Simulation summary

| Compound | Symmetry | Functional | E_form [eV atom⁻¹] |
|---|---|---|---|
| hexagonal AgNbRu | P63/mmc, #194 | r2SCAN | 0.40 |